| crystal | symmetry | theory | inverse screening length [Å⁻¹] |
|---|---|---|---|
| CuMg2GaSe4 | I-42m | a fit to the RPA's screening (on r²SCAN's bands) | 1.18 |
| Cd4Se3S | Pmn21 | a fit to the RPA's screening (on r²SCAN's bands) | 1.19 |
| Cs2HfW3O12 | R-3m | a fit to the RPA's screening (on r²SCAN's bands) | 1.29 |
| La2ScGaO6 | P21/c | a fit to the RPA's screening (on r²SCAN's bands) | 1.46 |